r2SCAN+U predicts that Mn<sub>7</sub>O<sub>6</sub>F<sub>2</sub> (Cm) has a highest magnetic moment on any atom of 4.24 μ_B and a spontaneous magnetization of 0.33 T.

r2SCAN+U predicts that Fe<sub>2</sub>OCl<sub>4</sub> (P-1) has a ΔH<sub>f</sub> of -1.1 eV atom⁻¹.

r2SCAN+rVV10 gives Co<sub>2</sub>HfTaTe<sub>2</sub> (R3m) a computed band-gap energy of 0.0 eV.

r2SCAN gives NaReO<sub>3</sub> (P-1) a bulk modulus B<sub>0</sub> of 80 GPa.

r2SCANh gives Mg<sub>2</sub>NbO<sub>3</sub>(BO<sub>3</sub>) (R3) a computed min. direct gap of 5.91 eV and a theoretical density of 4.10 g/cm3.

HSE06 predicts that CaBeH4 (I41/a) has a computed min. direct gap of 4.65 eV.

r2SCAN predicts that PdBeAs (F-43m) has a theoretical density of 6.87 g/cm3, a cohesive energy per atom of 3.75 eV atom⁻¹ and a density of states at the Fermi energy of 0.39 per eV per atom.

r2SCAN gives HfTa<sub>2</sub>B<sub>7</sub> (C2/m) an average volume per atom of 9 Å3/atom.